{"compound": "the reaction AlH3(N(CH3)3)* → AlH2(N(CH3)3)* + H* on Ru(0001) precovered with 5.9 Cl per nm²", "system": "1.02 nm² cell", "method": "optB88-vdW//rev-vdW-DF2", "remark": "the same calculation in rev-vdW-DF2 missed its lab check on clean surfaces' barriers; no saddle, as the path falls straight to the products; the top lies below the separated reactants or products", "E_max(proposed path) − E(adsorbed reactant) [eV]": -0.03, "energy of the highest point on the proposed path relative to the gas-phase reactant [eV]": -3.50}
{"compound": "dissociation of adsorbed RuF5 into RuF4* and F* on the Ru/Si-terminated (110) surface of CsCl-type RuSi at an I precoverage of 4.1 nm⁻²", "system": "surface cell area 0.97 nm²", "method": "harmonic transition-state theory on r2SCAN+rVV10//rev-vdW-DF2", "remark": "the same calculation in rev-vdW-DF2 missed its lab check on clean surfaces' barriers; the layer rearranges into a higher form than its reference, and a lower one may exist; no saddle, as the path falls straight to the products; may be too fast, as any rise to the separated fragments isn't counted", "log10(reaction probability per collision from the gas) at 300 °C, site blocking by the layer ignored": 0.0}
{"compound": "P63mc phase of GaN incorporating 2.7×10²¹ Zr atoms per cm³ in place of 6.25% of its Ga atoms", "system": "periodically repeated neutral dopants, lattice constants fixed at the undoped r2SCAN values, no SOC", "method": "DFT-r2SCAN", "remark": "not checked against measurements; dopant states pin the Fermi level, so the carrier count is an estimate", "mean energy of the second-lowest majority-spin Zr d level in the conduction band relative to the VBM [eV]": 4.43, "bottom of the second-lowest majority-spin Zr d level in the conduction band above the valence band edge [eV]": 4.40, "top of the next-to-lowest majority-spin-channel Zr d band inside the conduction band, referenced to the VBM [eV]": 4.48, "filling fraction of the second-lowest Zr d level in the conduction band for the majority spin [%]": 0.0, "share on Zr of the second-lowest majority-spin Zr d level in the conduction band [%]": 60}
{"compound": "product complex for the gas-phase ligand-exchange reaction RhF6 + In(CH3)3 → Rh(CH3)F5 + In(CH3)2F", "system": "spin-3/2 state", "method": "ωB97X-D3(BJ)", "entropy relative to the separated reactants at 298 K and 1 bar [J/(mol K)]": -113.4, "F–In bond length for the shorter additional bond between the two reactants [Å]": 2.08, "MBO(F–In) for the shorter additional inter-reactant bond": 0.40, "fluorine–indium interatomic distance (longer additional reactant–reactant bond) [Å]": 2.26, "Mayer BO (F-In, longer additional reactant–reactant bond)": 0.20, "sum of Hirshfeld charges on the atoms of the first reactant [e]": -0.76}
{"compound": "gas-phase reaction CoCp2 + SiCl(OSiH3)3 → CoCpCl + Si(OSiH3)3(cyclo[CHCHCHCHCH])", "system": "second reactant: a molecular model of a chloride; surface modeled: silica", "method": "ωB97X-D3(BJ)", "entropy of activation ΔS‡ at 298 K and 1 bar for the quartet path, measured from the separated reactants [J/(mol K)]": -210.1, "zero-point energy correction to the enthalpy of activation relative to separated reactants, quartet pathway [kJ/mol]": 6.1}
{"compound": "interstitial C near the interface of SiO2 on the polar faces of 4H-SiC (model 3)", "system": "0.6 Å into the amorphous SiO2 from interface 2, the C face, (000-1), of 4H-SiC against SiO2, bonded to 1 C + 1 O at charge +2, bonded to 1 C + 1 H + 1 O + 1 Si at charge -2", "method": "DFT-HSE06", "remark": "one site in one model; includes a wider rearrangement of the stack; a charge may be bound only by the small cell; this method missed its lab check", "U_eff (q = 0) [eV]": 3.40}
{"compound": "C", "space_group": "Fd-3m", "system": "Mn on C's site, charge +1, spin 1, about C3v symmetry, nucleus: Mn with 12 C at 1.77 to 2.56 Å, part of the defect and with the most spin", "method": "DFT-HSE06", "remark": "transition-metal guests' couplings missed their lab check; the orbital term is left out, and may be large", "⁵⁵Mn principal hyperfine coupling constant of smallest magnitude [MHz]": -15.1, "intermediate-magnitude principal value of the ⁵⁵Mn hyperfine tensor [MHz]": -18.5, "A(⁵⁵Mn) principal value of largest magnitude [MHz]": -18.5, "core-polarisation part of the ⁵⁵Mn Fermi contact term [MHz]": -273}
{"compound": "CdS", "space_group": "P6_3mc", "system": "B4 structure, tensile axis ∥ [2-1-10], uniaxial stress state", "method": "DFT-PBEsol", "true stress σ at a tensile strain of 1% [GPa]": 0.49, "true stress σ at a tensile strain of 2.5% [GPa]": 1.23, "true stress σ at a tensile strain of 5% [GPa]": 2.37, "true stress σ at a tensile strain of 7.5% [GPa]": 3.45, "true stress σ at a tensile strain of 10% [GPa]": 4.40, "true stress σ at a tensile strain of 12.5% [GPa]": 5.23}
{"compound": "Ta2AlC", "space_group": "P6_3/mmc", "system": "substitutional Mn on the Ta site", "method": "DFT-r2SCAN", "remark": "not checked against measurements", "defect formation energy of dissolved Mn, chemical potentials fixed by bulk Mn and bulk Ta [eV]": 1.20}
{"compound": "amorphous In-Ga-Zn oxide (In:Ga:Zn = 1:1:4)", "system": "Ga atom (bonded to 4 O; 3.32 Å from the defect) at interstitial H (charge -1; as H on metal; nearest metals Zn at 1.6 Å, Ga at 2.2 Å, Ga at 2.6 Å, Ga at 3.0 Å and Zn at 3.1 Å)", "method": "LAK on r2SCAN geometries", "remark": "such values missed their lab check; a learned potential made the glass; usually not the lowest form at this charge; includes a lasting rearrangement of the glass", "⁷¹Ga quadrupolar coupling constant C_Q [MHz]": 14.0}
{"compound": "bare zinc-blende ZnS(110)", "system": "surface Zn atom (bonded to 3 S, and to N of the adsorbate; level with the adsorbate-free surface's top heavy atom) beside intact adsorbed SiMe3(NMe2), adsorbed at a surface density of 0.82 × 10¹⁴ per cm²", "method": "HSE06 ΔSCF on r2SCAN+rVV10 geometries", "remark": "its lab check passed, but had no case like this; its calibration, in a metal, may not carry over", "Zn 2p3/2 binding energy (referenced to the vacuum level of the adsorbate-free surface, calibrated to one measured line) [eV]": 1027.13}
{"compound": "acac adsorbed on Al-terminated θ-CuAl2(001) precovered with 10.9 Al per nm²", "system": "1.83 nm² cell, acac: acetylacetonate", "method": "r2SCAN+rVV10//rev-vdW-DF2", "remark": "the same calculation in rev-vdW-DF2 missed its lab check on clean surfaces; the surface itself rearranges; the layer rearranges into a higher form than its reference, and a lower one may exist; the clean surface's cell may differ in width", "ΔE_ads relative to the clean surface (positive = weaker adsorption) [eV]": 0.34}
{"compound": "bond cleavage in HCOOH* to yield HCOO* and H* on Ir(111) with an acetylacetonate adlayer of 3.1 ligands nm⁻²", "system": "1.61 nm² cell, acac: acetylacetonate", "method": "r2SCAN+rVV10//rev-vdW-DF2", "remark": "the same calculation in rev-vdW-DF2 missed its lab check on clean surfaces' barriers; the layer has a lower arrangement that the search missed; counts from the reactant's rearranged layer; the top may be too high, as its layer is in a higher form than the reactant's; the search may have missed a lower arrangement of the layer; it binds differently on the clean surface; the clean surface's cell may differ in width", "difference in gas-referenced transition-state energy between the covered and clean surfaces (covered − clean) [eV]": 0.39}
{"compound": "product complex for the gas-phase ligand-exchange reaction NiCl2 + AlI3 → NiClI + AlClI2", "system": "total spin 1", "method": "PBE0-D3(BJ)//ωB97X-D3(BJ) (ωB97X-V for some structures)", "remark": "not checked against measurements", "298 K enthalpy referenced to the isolated reactants [kJ/mol]": -197.9}
{"compound": "ZB GaAs", "system": "Ga-Ga pair (Ga_As–Ga_As), charge +1, spin 1/2, about Cs symmetry, nucleus: Ga with 5 Ga at 2.38 to 2.91 Å, part of the defect, 2.91 Å from the atom with the most spin", "method": "DFT-HSE06", "remark": "the ground state is unsure; the isotropic part lacks core polarization", "gallium-69 hyperfine parameter along the principal axis of weakest coupling [MHz]": 5.34, "⁶⁹Ga A-tensor eigenvalue of intermediate magnitude [MHz]": 5.72, "gallium-69 hyperfine parameter along the principal axis of strongest coupling [MHz]": -6.03}
{"compound": "amorphous indium gallium zinc oxide with an atomic ratio of In:Ga:Zn = 3:2:1", "system": "Ga atom (with a share of the trapped electrons; neighbours O at 1.92, 1.94 and 1.96 Å; nearest metal In at 2.70 Å; 2.84 Å from the defect) at an O vacancy holding one H (charge -1; as H on metal; the missing O was bonded to 1 In and 2 Ga; nearest metals Ga at 1.8 Å, In at 2.4 Å, Ga at 2.8 Å, In at 3.4 Å and Ga at 3.5 Å)", "method": "HSE06 ΔSCF on r2SCAN geometries", "remark": "not checked against measurements; a learned potential made the glass; it may ionize in a larger cell; metals trap two of the electrons, and in HSE06 such forms are almost never as stable as charge +1; without the cell's charged background, about 0.2 eV higher per unit of positive charge", "ΔBE(Ga 2p) relative to the Ga mean in the defect-free film [eV]": -0.98}
{"compound": "adsorbate-free Si(100) with buckled Si-Si dimers in a p(2×2) arrangement", "system": "surface Si atom (bonded to 3 Si, and to Mo of the adsorbate; 0.4 Å below the adsorbate-free surface's top heavy atom) beside reacted MoO2Cl2 (split into ClMoO2 (on Si) and Cl (on Si)), adsorbed at a surface density of 0.85 × 10¹⁴ per cm²", "method": "r2SCAN+rVV10", "remark": "other products may be lower", "shortest Si–Si bond length [Å]": 2.32, "upper end of the Si–Si bond-length range [Å]": 2.39, "distance from surface Si to the bonded Mo atom of the adsorbate [Å]": 2.46}
{"compound": "bare Cu(111)", "system": "reaction SiH3* → SiH2* + H* (further dissociation; following SiH4 → SiH3* + H*; the grafted Si is bonded to three Cu of the surface), 0.88 nm² cell", "method": "transition-state theory on r2SCAN+rVV10", "remark": "not checked against measurements", "decadic logarithm of the kinetic constant for passing over the barrier, k in s⁻¹, at 100 °C": 9.5, "decadic logarithm of the kinetic constant for passing over the barrier, k in s⁻¹, at 200 °C": 10.2, "decadic logarithm of the kinetic constant for passing over the barrier, k in s⁻¹, at 300 °C": 10.6, "decadic logarithm of the kinetic constant for passing over the barrier, k in s⁻¹, at 400 °C": 10.9}
{"compound": "clean (0001) surface of the α polymorph of Al2O3", "system": "reaction BCl3 → BCl2* + Cl* (dissociative adsorption), 1.37 nm² surface cell", "method": "ωB97M-V//r2SCAN+rVV10", "remark": "not checked against measurements; the product has a lower form", "reaction energy from separated reactants to product [eV]": -2.19}
{"compound": "product complex for the gas-phase ligand-exchange reaction RhF6 + SiCl4 → RhClF5 + SiCl3F", "system": "spin-3/2 state", "method": "r2SCAN-D4//ωB97X-D3(BJ)", "remark": "not checked against measurements", "298 K enthalpy referenced to the isolated reactants [kJ/mol]": -81.6}
{"compound": "amorphous indium zinc oxide with an atomic In:Zn ratio of 1:1", "system": "O atom (bonded to 2 In and 1 Zn; to 3 In and 1 Zn without the defect; 3.60 Å from the defect) at interstitial H (charge -1; as a hydroxyl; nearest metals Zn at 2.4 Å, Zn at 2.5 Å, Zn at 2.6 Å, Zn at 2.8 Å and In at 3.3 Å)", "method": "DFT-r2SCAN", "remark": "such values missed their lab check; a learned potential made the glass; it may ionize in a larger cell; metals trap two of the electrons, and in HSE06 such forms are almost never as stable as charge +1; the sign means little, as η is near 1", "¹⁷O NMR quadrupolar coupling parameter C_Q [MHz]": -3.64, "η (EFG)": 0.93}
{"compound": "amorphous indium gallium zinc oxide with an atomic ratio of In:Ga:Zn = 4:1:1", "system": "O atom (bonded to 3 In; 3.92 Å from the defect) at an O vacancy holding one H (charge +1; as H on metal; the missing O was bonded to 4 In; nearest metals In at 2.1 Å, In at 2.3 Å, In at 2.5 Å, In at 2.6 Å and Ga at 3.3 Å)", "method": "HSE06 on r2SCAN geometries", "remark": "such values missed their lab check; a learned potential made the glass", "¹⁷O NMR quadrupolar coupling parameter C_Q [MHz]": 4.35}
{"compound": "Zr-O bond breaking by HF2⁻(aq) in ZrO2 modeled as a Zr(OH)3-OZr(OH)3 cluster", "system": "2 added explicit waters, c(etchant) = 1 mol/L, via initial addition of the new group to the metal", "method": "ωB97M-V/SMD//B3LYP-D4", "remark": "this method missed its lab check; the metal has fewer neighbors than in many solids, so may react far more easily than its film; the metal may hold too few waters; ωB97M-V's barriers on metals are below measured ones; forms with a further bridge, which can be much lower, were left out", "electronic part (gas phase) of the Gibbs activation barrier at 25 °C [kJ/mol]": 29.2, "solvation contribution to the Gibbs free energy of activation (implicit solvent, 25 °C) [kJ/mol]": 27.1, "ZPE part of the Gibbs barrier (25 °C) [kJ/mol]": 2.0, "thermal enthalpy contribution to the Gibbs free energy of activation at 25 °C [kJ/mol]": -3.1, "entropic barrier −TΔS‡ at 25 °C [kJ/mol]": 6.0}
{"compound": "the gas-phase protolysis RuF5 + (CH3)2NNH2 → Ru(CH3N(CH3)NH)F4 + HF", "method": "ωB97X-D3(BJ)", "remark": "spin-contaminated; a ground state's spin is unsure", "molar reaction entropy ΔrS at T = 298 K and p = 1 bar [J/(mol K)]": -21.6, "zero-point vibrational energy contribution to the heat of reaction [kJ/mol]": -8.0}